Crystal, Space group, Method, Volume per atom [Å³ per atom]
TaCu3Al2, "P6_3/mmc, hexagonal", HSE, 14